{"formula": "TaC", "sg": "Fm-3m", "case": "Ru migration by the vacancy mechanism, on C's site, paired with a vacancy of C", "xc": "optB86b-vdW on r2SCAN geometries", "remark": "the same calculation in r2SCAN missed its lab check", "activation energy for diffusion with a frozen-in vacancy concentration [eV]": 2.61}
{"formula": "nickel monoaluminide", "sg": "Pm3̄m", "case": "Fe diffusion by exchange with a vacancy, substituting for Al, as a complex with a vacant Al site", "xc": "r2SCAN", "remark": "this method missed its lab check", "activation energy for diffusion with a frozen-in vacancy concentration [eV]": 2.19}